Calculated properties

the gas-phase ion-pair formation e⁻ + SiCl2(OMe) → SiCl2⁻ + OCH3⁺ (rearranged) + e⁻ was studied in r²SCAN-D4//ωB97X-D3(BJ) (remark: not checked against measurements), where its thermochemical threshold energy at 0 K equals 9.21 eV.